| formula | case | theory | remark | energy of the transition state relative to the gas-phase reactant [eV] |
|---|---|---|---|---|
| the reaction chd* → cyclo[CH2CHCHCHCHCH]* + H* on Ir(111) precovered with 2.9 PF3 per nm² | 1.03 nm² cell, chd: 1,3-cyclohexadiene | optB88-vdW//rev-vdW-DF2 | the same calculation in rev-vdW-DF2 missed its lab check on clean surfaces' barriers; any barrier to entering the layer is left out | -1.56 |